Calculated properties

Q: What does HSE06 on r2SCAN geometries give for a Ga atom (bonded to 5 O at 1.85 to 2.00 Å) in amorphous In-Ga mixed oxide with a molar In-to-Ga ratio of 1:5 (defect-free, quenched sample 8) (remark: such values missed their lab check; a learned potential made the glass)?
A: The ⁷¹Ga NMR quadrupolar coupling parameter C_Q is 12.6 MHz.